Relaxed structures from a DFT study of S substituting for Si at the coincidence interface of C54 TiSi2(001) with N-terminated TiN(111)

They can include metastable forms and reference structures, such as a clean host or a free molecule. Learned potentials proposed many of the starting structures, and made any amorphous part.

A periodic cell (N76SSi79Ti97), relaxed in r2SCAN with the first 59 atoms held:
253
Lattice="11.873 4.1324 0 2.3153 12.3972 0 0.3063 0.0938 21.0042" pbc="T T T"
Ti 1.578 0.713 17.341
Ti 7.681 5.336 17.333
Ti 9.275 7.725 17.336
Ti 6.421 7.929 17.324
Ti 3.5 8.15 17.324
Ti 5.175 10.5 17.3
Ti 6.746 12.921 17.267
Ti 6.043 2.951 17.36
Ti 3.167 3.127 17.389
Ti 10.599 5.1 17.385
Ti 4.798 5.538 17.368
Ti 1.856 5.755 17.435
Ti 12.162 7.48 17.368
Ti 10.864 10.109 17.398
Ti 7.993 10.312 17.367
Ti 2.295 10.737 17.427
Ti 12.488 12.507 17.434
Ti 9.603 12.75 17.401
Ti 11.27 15.127 17.386
N 4.554 2.164 18.408
N 10.671 6.753 18.432
N 7.794 7.007 18.414
N 2.052 7.411 18.446
N 1.678 2.338 18.463
N 6.182 4.607 18.523
N 6.521 9.55 18.486
N 5.36 12.186 18.52
N 9.073 4.479 18.644
N 9.327 9.389 18.632
N 3.772 9.729 18.599
N 10.901 11.841 18.568
N 8.017 12.063 18.587
N 9.78 14.42 18.577
N 14.333 16.489 18.624
N 12.162 9.112 18.674
N 12.675 14.261 18.685
N 3.288 4.793 19.037
N 4.884 7.175 19.005
Ti 4.228 11.303 19.947
Si 6.691 12.444 19.869
Si 4.202 8.616 19.964
Ti 9.151 11.1 19.983
Si 9.044 5.598 20.117
Ti 6.818 7.095 20.14
Ti 11.35 15.359 20.13
Si 1.913 1.937 20.195
Ti 4.386 2.995 20.168
Si 6.701 4.378 20.225
Si 4.327 5.831 20.167
Ti 11.506 7.205 20.189
Si 9.211 8.439 20.199
Si 6.61 9.917 20.213
Si 9.079 14.273 20.209
Si 11.72 4.642 20.271
Ti 1.909 7.104 20.342
Si 11.635 9.757 20.302
Si 11.436 12.152 20.262
Si 13.279 13.705 20.264
Si 2.072 4.324 20.4
Ti 2.789 9.044 1.209
Si 7.551 11.8 1.242
Ti 5.235 13.227 1.187
Ti 9.973 4.932 1.285
Ti 5.226 4.983 1.303
Si 5.193 7.692 1.321
Ti 7.582 9.056 1.271
Si 5.217 10.556 1.282
Si 2.763 11.768 1.268
Ti 9.934 13.177 1.267
Si 12.344 14.66 1.336
Si 5.263 2.206 1.384
Si 0.551 2.257 1.415
Si 7.546 3.525 1.36
Si 2.889 3.578 1.393
Si 2.926 6.32 1.369
Si 7.676 6.342 1.367
Si 9.935 7.643 1.392
Si 9.977 10.418 1.354
Ti 12.393 9.075 1.464
Si 12.276 11.746 1.504
Ti 0.503 0.79 3.445
Si 2.877 2.184 3.43
Si 5.214 3.543 3.441
Ti 5.226 9.097 3.418
Si 2.883 10.478 3.389
Si 7.622 10.487 3.427
Si 5.189 11.817 3.408
Si 9.922 3.551 3.483
Ti 2.852 4.949 3.506
Ti 7.591 4.921 3.508
Si 9.992 6.33 3.487
Si 5.244 6.379 3.5
Si 7.589 7.639 3.468
Si 2.829 7.67 3.486
Ti 9.978 9.052 3.51
Si 9.945 11.774 3.488
Ti 7.562 13.195 3.486
Ti 12.342 13.228 3.496
Si 9.986 14.579 3.459
Si 12.288 7.659 3.551
Si 12.403 10.49 3.579
Si 11.097 5.465 5.537
Si 6.49 8.379 5.53
Si 3.982 9.828 5.51
Si 4.117 12.568 5.495
Si 3.997 1.609 5.599
Ti 1.618 2.821 5.646
Ti 6.45 2.861 5.609
Si 4.059 4.118 5.568
Si 8.824 4.248 5.639
Si 1.588 5.44 5.624
Si 6.32 5.543 5.621
Si 1.825 8.594 5.577
Si 8.763 9.793 5.584
Ti 6.401 11.134 5.649
Si 8.813 12.529 5.618
Si 11.111 13.854 5.64
Ti 13.534 15.266 5.602
Ti 8.799 6.996 5.71
Si 11.187 8.475 5.676
Ti 11.179 11.082 5.735
Ti 4.029 7.075 5.782
Si 1.586 7.106 7.385
Si 10.98 6.846 7.505
Si 5.148 9.104 7.502
Si 8.042 8.736 7.599
Si 11.209 4.146 7.719
Ti 6.336 6.944 7.726
Ti 4.04 11.331 7.659
Si 6.535 4.331 7.843
Si 4 4.926 7.773
Ti 8.813 11.055 7.765
Si 11.09 12.602 7.771
Si 8.923 13.791 7.777
Ti 11.111 15.241 7.827
Si 1.641 4.127 7.852
Si 8.661 5.484 7.865
Si 13.482 14.037 7.884
Si 4.21 1.634 7.99
Si 1.557 1.663 8.14
S 6.425 11.786 8.068
Si 11.39 10.26 8.351
Si 3.73 7.303 8.493
Si 9.794 8.829 9.414
Si 3.511 9.638 9.436
Si 8.139 7.01 9.547
Ti 1.862 5.81 9.827
Ti 3.14 3.12 9.925
Ti 10.501 5.106 9.943
Ti 12.109 7.571 9.918
Si 5.839 8.206 9.858
Ti 6.05 2.903 9.987
Ti 4.948 5.553 9.981
Si 3.881 12.24 9.977
Ti 12.509 12.546 9.951
Ti 9.682 12.678 9.985
Si 7.996 10.466 10.138
Si 11.32 15.144 10.276
N 6.602 9.531 10.841
N 12.014 4.191 11.04
N 3.326 4.854 11.033
N 9.295 9.445 11.05
N 4.551 2.23 11.123
N 10.695 6.728 11.12
N 1.975 7.434 11.113
N 9.816 14.409 11.145
N 1.685 2.496 11.172
N 9.12 4.285 11.204
N 6.214 4.556 11.16
N 7.845 6.96 11.25
N 5.032 7.26 11.153
N 12.315 9.163 11.157
N 3.612 9.791 11.192
N 11.027 11.833 11.171
N 8.14 11.92 11.151
N 5.142 12.216 11.183
N 12.549 14.201 11.193
Ti 3.073 1.507 12.293
Ti 12.134 5.864 12.347
Ti 9.25 6.023 12.338
Ti 3.363 6.524 12.276
Ti 10.809 8.421 12.309
Ti 2.117 9.065 12.323
Ti 12.34 10.814 12.316
Ti 6.565 11.329 12.3
Ti 8.2 13.651 12.316
Ti 7.528 3.68 12.405
Ti 4.655 3.915 12.396
Ti 1.848 4.144 12.365
Ti 6.333 6.201 12.368
Ti 7.907 8.624 12.396
Ti 4.991 8.886 12.386
Ti 9.583 11.053 12.39
Ti 3.712 11.467 12.439
Ti 11.101 13.434 12.489
Ti 12.834 15.803 12.451
N 1.567 0.767 13.632
N 6.051 2.928 13.613
N 3.168 3.16 13.624
N 10.602 5.104 13.615
N 7.71 5.312 13.635
N 4.783 5.554 13.612
N 1.914 5.785 13.616
N 12.182 7.528 13.595
N 9.304 7.707 13.6
N 6.41 7.919 13.6
N 3.515 8.142 13.595
N 10.9 10.09 13.638
N 8.008 10.316 13.571
N 5.144 10.532 13.593
N 12.507 12.485 13.642
N 9.609 12.716 13.638
N 6.731 12.939 13.586
N 2.261 10.715 13.661
N 11.275 15.114 13.674
Ti 4.555 2.225 14.843
Ti 7.784 6.978 14.844
Ti 4.925 7.194 14.832
Ti 8.14 11.958 14.822
Ti 5.242 12.186 14.824
Ti 1.675 2.439 14.872
Ti 11.929 4.154 14.915
Ti 9.081 4.371 14.884
Ti 6.18 4.59 14.917
Ti 3.307 4.83 14.899
Ti 10.67 6.768 14.862
Ti 2.032 7.406 14.911
Ti 12.28 9.175 14.874
Ti 9.399 9.388 14.861
Ti 6.517 9.593 14.854
Ti 3.639 9.819 14.858
Ti 11.016 11.77 14.935
Ti 12.66 14.161 14.909
Ti 9.763 14.385 14.888
N 3.055 1.49 16.075
N 7.574 3.647 16.123
N 4.665 3.879 16.126
N 1.795 4.101 16.131
N 12.067 5.822 16.112
N 9.188 6.044 16.12
N 6.274 6.252 16.112
N 3.405 6.473 16.143
N 10.787 8.457 16.11
N 7.891 8.652 16.078
N 5.023 8.845 16.073
N 9.498 11.057 16.145
N 6.642 11.253 16.051
N 3.77 11.46 16.124
N 8.256 13.668 16.08
N 2.136 9.077 16.151
N 12.397 10.831 16.166
N 11.131 13.45 16.154
N 12.774 15.818 16.158

A periodic cell (N76Si80Ti97), relaxed in r2SCAN with the first 59 atoms held:
253
Lattice="11.873 4.1324 0 2.3153 12.3972 0 0.3063 0.0938 21.0042" pbc="T T T"
Ti 1.578 0.713 17.341
Ti 7.681 5.336 17.333
Ti 9.275 7.725 17.336
Ti 6.421 7.929 17.324
Ti 3.5 8.15 17.324
Ti 5.175 10.5 17.3
Ti 6.746 12.921 17.267
Ti 6.043 2.951 17.36
Ti 3.167 3.127 17.389
Ti 10.599 5.1 17.385
Ti 4.798 5.538 17.368
Ti 1.856 5.755 17.435
Ti 12.162 7.48 17.368
Ti 10.864 10.109 17.398
Ti 7.993 10.312 17.367
Ti 2.295 10.737 17.427
Ti 12.488 12.507 17.434
Ti 9.603 12.75 17.401
Ti 11.27 15.127 17.386
N 4.554 2.164 18.408
N 10.671 6.753 18.432
N 7.794 7.007 18.414
N 2.052 7.411 18.446
N 1.678 2.338 18.463
N 6.182 4.607 18.523
N 6.521 9.55 18.486
N 5.36 12.186 18.52
N 9.073 4.479 18.644
N 9.327 9.389 18.632
N 3.772 9.729 18.599
N 10.901 11.841 18.568
N 8.017 12.063 18.587
N 9.78 14.42 18.577
N 14.333 16.489 18.624
N 12.162 9.112 18.674
N 12.675 14.261 18.685
N 3.288 4.793 19.037
N 4.884 7.175 19.005
Ti 4.228 11.303 19.947
Si 6.691 12.444 19.869
Si 4.202 8.616 19.964
Ti 9.151 11.1 19.983
Si 9.044 5.598 20.117
Ti 6.818 7.095 20.14
Ti 11.35 15.359 20.13
Si 1.913 1.937 20.195
Ti 4.386 2.995 20.168
Si 6.701 4.378 20.225
Si 4.327 5.831 20.167
Ti 11.506 7.205 20.189
Si 9.211 8.439 20.199
Si 6.61 9.917 20.213
Si 9.079 14.273 20.209
Si 11.72 4.642 20.271
Ti 1.909 7.104 20.342
Si 11.635 9.757 20.302
Si 11.436 12.152 20.262
Si 13.279 13.705 20.264
Si 2.072 4.324 20.4
Ti 2.778 9.035 1.21
Si 7.541 11.796 1.23
Ti 5.226 13.217 1.183
Ti 9.96 4.914 1.283
Ti 5.216 4.971 1.309
Si 5.179 7.68 1.315
Ti 7.574 9.043 1.253
Si 9.971 10.416 1.349
Si 5.2 10.547 1.273
Si 2.745 11.756 1.267
Ti 9.919 13.17 1.275
Si 0.539 2.233 1.407
Si 5.254 2.207 1.391
Si 7.537 3.507 1.373
Si 2.88 3.565 1.393
Si 2.919 6.317 1.374
Si 7.661 6.324 1.362
Si 9.927 7.626 1.379
Si 12.332 14.64 1.35
Ti 12.384 9.068 1.459
Si 12.265 11.749 1.512
Ti 0.483 0.775 3.447
Si 2.872 2.166 3.43
Si 7.59 7.64 3.436
Ti 5.186 9.089 3.401
Si 2.85 10.468 3.398
Si 7.584 10.462 3.392
Si 5.158 11.808 3.398
Si 5.189 3.531 3.466
Si 9.881 3.538 3.49
Ti 2.824 4.939 3.503
Ti 7.565 4.917 3.511
Si 9.968 6.314 3.476
Si 5.205 6.36 3.51
Si 12.295 7.629 3.513
Si 2.785 7.662 3.495
Ti 9.978 9.03 3.486
Si 9.924 11.765 3.483
Ti 7.539 13.179 3.477
Ti 12.317 13.212 3.533
Si 9.948 14.569 3.5
Si 12.387 10.481 3.583
Si 6.371 8.265 5.442
Si 11.051 5.442 5.521
Si 3.935 9.797 5.516
Si 8.771 9.813 5.474
Si 4.121 12.556 5.517
Si 3.951 1.52 5.62
Ti 1.584 2.805 5.63
Si 3.973 4.073 5.562
Si 1.585 5.442 5.634
Si 6.292 5.524 5.63
Si 11.173 8.384 5.636
Si 1.79 8.537 5.649
Ti 6.378 11.052 5.602
Si 8.74 12.505 5.609
Ti 13.485 15.231 5.605
Ti 6.37 2.83 5.68
Si 8.774 4.242 5.654
Ti 8.749 6.982 5.674
Ti 11.138 11.026 5.745
Si 11.068 13.814 5.694
Ti 3.994 7.068 5.791
Si 7.699 8.937 7.332
Si 10.936 6.781 7.513
Si 5.171 9.209 7.531
Si 13.248 11.172 7.523
Si 11.111 4.141 7.701
Si 4.115 5.035 7.703
Ti 6.289 6.955 7.719
Ti 8.887 11.03 7.696
Ti 3.892 11.32 7.661
Si 1.788 4.11 7.828
Si 11.114 12.479 7.828
Si 8.935 13.708 7.781
Ti 11.068 15.243 7.829
Si 6.547 4.361 7.893
Si 8.629 5.567 7.889
Si 13.424 14.048 7.903
Si 4.322 1.824 8.02
Si 11.16 9.489 7.955
Si 6.372 11.867 8.031
Si 1.677 1.655 8.066
Si 3.707 7.342 8.493
Si 3.466 9.633 9.434
Si 8.147 7.155 9.54
Si 9.352 9.206 9.498
Si 7.47 10.852 9.848
Ti 3.178 3.135 9.935
Ti 10.515 5.117 9.941
Ti 1.91 5.792 9.87
Ti 12.159 7.554 9.93
Si 5.827 8.209 9.857
Ti 6.072 2.903 9.985
Ti 4.971 5.565 9.984
Si 3.909 12.224 9.959
Ti 12.527 12.59 9.981
Ti 9.686 12.651 9.992
Si 11.317 15.154 10.27
N 6.593 9.564 10.8
N 12.028 4.199 11.035
N 3.343 4.865 11.027
N 4.565 2.235 11.132
N 1.695 2.499 11.147
N 10.718 6.751 11.097
N 1.985 7.434 11.12
N 12.326 9.163 11.123
N 11.041 11.82 11.15
N 8.121 11.924 11.109
N 9.827 14.402 11.143
N 9.13 4.295 11.197
N 6.222 4.56 11.169
N 7.854 6.969 11.247
N 5.045 7.263 11.158
N 9.444 9.386 11.236
N 3.613 9.792 11.186
N 5.154 12.217 11.187
N 12.557 14.212 11.192
Ti 3.073 1.508 12.285
Ti 9.261 6.034 12.329
Ti 3.376 6.523 12.288
Ti 10.844 8.412 12.307
Ti 2.129 9.059 12.334
Ti 12.348 10.811 12.313
Ti 6.586 11.32 12.341
Ti 8.203 13.666 12.317
Ti 7.54 3.683 12.404
Ti 4.661 3.923 12.394
Ti 1.864 4.141 12.378
Ti 12.145 5.849 12.354
Ti 6.352 6.217 12.372
Ti 7.942 8.651 12.372
Ti 4.993 8.887 12.387
Ti 9.57 11.04 12.375
Ti 3.72 11.47 12.429
Ti 12.841 15.807 12.446
Ti 11.105 13.433 12.488
N 1.578 0.766 13.631
N 6.058 2.935 13.614
N 3.18 3.159 13.628
N 10.607 5.107 13.612
N 7.719 5.317 13.63
N 4.794 5.559 13.615
N 1.92 5.785 13.619
N 12.201 7.52 13.609
N 9.311 7.709 13.6
N 6.423 7.93 13.593
N 3.521 8.146 13.601
N 10.908 10.094 13.638
N 8.013 10.322 13.578
N 5.145 10.533 13.6
N 12.511 12.484 13.641
N 9.611 12.718 13.633
N 6.739 12.944 13.591
N 2.266 10.719 13.66
N 11.281 15.114 13.669
Ti 4.562 2.227 14.841
Ti 7.781 6.979 14.849
Ti 4.926 7.197 14.834
Ti 8.151 11.965 14.828
Ti 5.246 12.19 14.824
Ti 1.683 2.442 14.872
Ti 11.934 4.157 14.912
Ti 9.087 4.377 14.877
Ti 6.185 4.593 14.916
Ti 3.312 4.834 14.9
Ti 10.682 6.768 14.866
Ti 2.034 7.407 14.907
Ti 12.291 9.172 14.883
Ti 9.404 9.391 14.853
Ti 6.521 9.59 14.856
Ti 3.643 9.823 14.861
Ti 11.021 11.776 14.938
Ti 12.66 14.163 14.909
Ti 9.771 14.385 14.886
N 6.645 11.255 16.05
N 3.061 1.49 16.078
N 7.578 3.65 16.122
N 4.668 3.88 16.125
N 1.8 4.101 16.134
N 12.072 5.822 16.112
N 9.191 6.046 16.116
N 6.274 6.253 16.112
N 3.405 6.474 16.145
N 10.789 8.458 16.11
N 7.895 8.653 16.079
N 5.026 8.846 16.074
N 9.502 11.057 16.146
N 3.772 11.461 16.125
N 8.26 13.671 16.081
N 2.139 9.078 16.151
N 12.4 10.831 16.165
N 11.134 13.452 16.156
N 12.777 15.819 16.157

A periodic cell (N76SSi79Ti97), relaxed in r2SCAN with the first 59 atoms held:
253
Lattice="11.873 4.1324 0 2.3153 12.3972 0 0.3063 0.0938 21.0042" pbc="T T T"
Ti 1.578 0.713 17.341
Ti 7.681 5.336 17.333
Ti 9.275 7.725 17.336
Ti 6.421 7.929 17.324
Ti 3.5 8.15 17.324
Ti 5.175 10.5 17.3
Ti 6.746 12.921 17.267
Ti 6.043 2.951 17.36
Ti 3.167 3.127 17.389
Ti 10.599 5.1 17.385
Ti 4.798 5.538 17.368
Ti 1.856 5.755 17.435
Ti 12.162 7.48 17.368
Ti 10.864 10.109 17.398
Ti 7.993 10.312 17.367
Ti 2.295 10.737 17.427
Ti 12.488 12.507 17.434
Ti 9.603 12.75 17.401
Ti 11.27 15.127 17.386
N 4.554 2.164 18.408
N 10.671 6.753 18.432
N 7.794 7.007 18.414
N 2.052 7.411 18.446
N 1.678 2.338 18.463
N 6.182 4.607 18.523
N 6.521 9.55 18.486
N 5.36 12.186 18.52
N 9.073 4.479 18.644
N 9.327 9.389 18.632
N 3.772 9.729 18.599
N 10.901 11.841 18.568
N 8.017 12.063 18.587
N 9.78 14.42 18.577
N 14.333 16.489 18.624
N 12.162 9.112 18.674
N 12.675 14.261 18.685
N 3.288 4.793 19.037
N 4.884 7.175 19.005
Ti 4.228 11.303 19.947
Si 6.691 12.444 19.869
Si 4.202 8.616 19.964
Ti 9.151 11.1 19.983
Si 9.044 5.598 20.117
Ti 6.818 7.095 20.14
Ti 11.35 15.359 20.13
Si 1.913 1.937 20.195
Ti 4.386 2.995 20.168
Si 6.701 4.378 20.225
Si 4.327 5.831 20.167
Ti 11.506 7.205 20.189
Si 9.211 8.439 20.199
Si 6.61 9.917 20.213
Si 9.079 14.273 20.209
Si 11.72 4.642 20.271
Ti 1.909 7.104 20.342
Si 11.635 9.757 20.302
Si 11.436 12.152 20.262
Si 13.279 13.705 20.264
Si 2.072 4.324 20.4
Ti 2.781 9.031 1.202
Ti 7.577 9.035 1.246
Si 7.546 11.795 1.222
Ti 5.228 13.215 1.179
Ti 9.965 4.903 1.283
Ti 5.219 4.957 1.298
Si 5.182 7.674 1.297
Si 9.974 10.411 1.348
Si 5.201 10.542 1.267
Si 2.743 11.746 1.267
Ti 9.922 13.164 1.273
Si 0.543 2.229 1.405
Si 5.257 2.2 1.387
Si 7.539 3.497 1.371
Si 2.882 3.564 1.395
Si 2.914 6.302 1.374
Si 7.672 6.311 1.352
Si 9.932 7.616 1.379
Si 12.337 14.625 1.359
Ti 12.385 9.063 1.462
Si 12.268 11.745 1.521
Ti 0.501 0.765 3.442
Si 2.881 2.165 3.423
Si 7.62 7.631 3.42
Ti 5.206 9.078 3.378
Si 2.875 10.452 3.404
Si 7.596 10.457 3.373
Si 5.163 11.8 3.388
Si 5.194 3.513 3.474
Si 9.909 3.523 3.497
Ti 2.844 4.937 3.518
Ti 7.595 4.904 3.506
Si 5.253 6.346 3.46
Si 10.002 6.299 3.473
Si 12.318 7.618 3.516
Si 2.805 7.659 3.467
Ti 9.996 9.022 3.484
Si 9.94 11.763 3.482
Ti 7.548 13.171 3.472
Si 9.971 14.558 3.498
Si 12.398 10.465 3.598
Ti 12.347 13.194 3.559
Si 6.399 8.264 5.433
Si 11.071 5.382 5.525
Si 3.952 9.718 5.511
Si 8.766 9.807 5.46
Si 4.126 12.526 5.512
Si 3.957 1.542 5.597
Ti 1.588 2.787 5.638
Si 4.015 4.12 5.587
Si 6.305 5.514 5.608
Ti 8.782 6.953 5.644
Si 11.193 8.369 5.627
Ti 6.393 11.055 5.568
Si 8.748 12.503 5.609
Ti 13.498 15.167 5.617
Ti 6.397 2.822 5.685
Si 8.8 4.22 5.659
Si 1.61 5.469 5.679
Ti 4.064 6.996 5.675
Si 1.822 8.418 5.714
Si 11.077 13.799 5.692
Ti 11.124 11.007 5.753
Si 7.841 8.854 7.361
Si 5.372 9.296 7.446
Si 11.027 6.753 7.489
Si 12.997 11.139 7.646
Ti 3.913 11.262 7.634
Si 11.131 4.06 7.727
Ti 6.358 6.986 7.694
Ti 8.865 11.025 7.695
Si 1.791 4.099 7.847
Si 6.698 4.395 7.839
Si 11.034 12.488 7.828
Si 8.896 13.704 7.787
Ti 11.095 15.205 7.831
Si 4.287 4.182 7.923
Si 8.736 5.614 7.894
Si 11.091 9.45 7.937
Si 13.534 13.916 7.908
Si 4.248 1.7 8.021
Si 6.359 11.74 8.032
Si 1.646 1.607 8.085
S 3.942 6.652 8.106
Si 8.096 7.174 9.547
Si 9.344 9.21 9.514
Si 3.682 9.677 9.515
Si 5.626 8.317 9.835
Ti 6.04 2.92 9.943
Ti 3.163 3.124 9.934
Ti 10.507 5.122 9.935
Ti 1.866 5.813 9.897
Ti 12.15 7.547 9.935
Si 7.47 10.826 9.876
Si 3.892 12.226 9.948
Ti 4.987 5.547 9.982
Ti 12.511 12.589 9.974
Ti 9.655 12.666 10
Si 11.311 15.158 10.273
N 6.572 9.572 10.832
N 12.021 4.202 11.035
N 3.33 4.884 11.022
N 4.56 2.242 11.131
N 6.214 4.577 11.148
N 10.709 6.755 11.097
N 4.997 7.261 11.147
N 1.987 7.452 11.09
N 12.324 9.175 11.113
N 11.025 11.83 11.143
N 8.107 11.927 11.113
N 9.812 14.42 11.131
N 1.673 2.506 11.163
N 9.12 4.303 11.192
N 7.84 6.978 11.25
N 9.436 9.392 11.246
N 5.138 12.228 11.185
N 12.549 14.217 11.195
N 3.591 9.827 11.272
Ti 3.065 1.513 12.287
Ti 9.252 6.042 12.323
Ti 3.368 6.535 12.28
Ti 10.843 8.424 12.306
Ti 2.116 9.07 12.335
Ti 12.339 10.83 12.325
Ti 6.573 11.327 12.342
Ti 8.198 13.672 12.315
Ti 7.522 3.696 12.395
Ti 4.647 3.932 12.39
Ti 1.857 4.146 12.382
Ti 12.129 5.855 12.359
Ti 6.34 6.235 12.374
Ti 7.931 8.658 12.369
Ti 4.993 8.878 12.428
Ti 9.564 11.049 12.379
Ti 3.715 11.483 12.444
Ti 12.831 15.815 12.446
Ti 11.094 13.441 12.486
N 1.571 0.776 13.637
N 6.053 2.942 13.611
N 3.173 3.164 13.63
N 10.598 5.112 13.612
N 7.711 5.321 13.627
N 4.786 5.564 13.616
N 1.913 5.791 13.619
N 12.195 7.526 13.611
N 9.306 7.715 13.599
N 6.415 7.932 13.598
N 3.51 8.148 13.612
N 10.902 10.101 13.639
N 8.005 10.326 13.58
N 5.138 10.544 13.613
N 12.502 12.491 13.643
N 9.603 12.725 13.633
N 6.732 12.953 13.59
N 2.255 10.729 13.668
N 11.273 15.121 13.664
Ti 4.56 2.234 14.835
Ti 7.769 6.98 14.842
Ti 4.919 7.196 14.842
Ti 8.143 11.971 14.827
Ti 5.244 12.201 14.832
Ti 1.677 2.449 14.872
Ti 11.928 4.166 14.917
Ti 9.081 4.381 14.872
Ti 6.181 4.596 14.916
Ti 3.304 4.838 14.899
Ti 10.674 6.769 14.866
Ti 2.028 7.409 14.911
Ti 12.285 9.176 14.884
Ti 9.4 9.396 14.854
Ti 6.515 9.592 14.857
Ti 3.634 9.829 14.869
Ti 11.012 11.781 14.935
Ti 12.651 14.162 14.912
Ti 9.767 14.39 14.883
N 3.06 1.495 16.078
N 7.574 3.652 16.12
N 4.666 3.883 16.124
N 1.798 4.107 16.136
N 12.07 5.828 16.113
N 9.187 6.048 16.116
N 6.272 6.254 16.114
N 3.401 6.475 16.147
N 10.785 8.46 16.11
N 7.893 8.654 16.079
N 5.022 8.847 16.076
N 9.498 11.058 16.146
N 6.642 11.255 16.051
N 3.769 11.465 16.127
N 8.257 13.674 16.08
N 2.134 9.079 16.154
N 12.394 10.834 16.165
N 11.129 13.454 16.157
N 12.772 15.822 16.155
